Computed values

| Crystal | Case | Method | Remark | Initial-state O 1s binding-energy shift (relative to its element's mean in the defect-free film) [eV] | Initial-state O 1s binding-energy shift (relative to the same atom without the defect) [eV] |
|---|---|---|---|---|---|
| amorphous form of InGaZnO4 | O atom (bonded to 2 In and 2 Zn; 2.81 Å from the defect) at an O vacancy holding two H (charge +2; as one H on metal and a hydroxyl; the missing O was bonded to 2 In, 1 Ga and 1 Zn; nearest metals Ga at 2.0 Å, In at 2.2 Å, Zn at 2.5 Å, In at 2.5 Å and Zn at 3.2 Å) | r2SCAN | not checked against measurements; a learned potential made the glass; without the cell's charged background, about 0.2 eV higher per unit of positive charge; with the core hole its sign may differ | 0.15 | 0.34 |